First-principles data

crystal  symmetry  case  theory  calculated VBM–CBM gap [eV]
Lu2NS  R3m  on the lattice of Sc2NS  r²SCAN+SOC  0.0
barium yttrium oxide (BaY2O4)  Fd-3m  -  revM11  9.9
tantalum niobium tungsten carbide (TaNb3W2C3)  P3m1  -  rVV10  0.0
chromium carbide (Cr3C)  Immm  -  HSE  0.0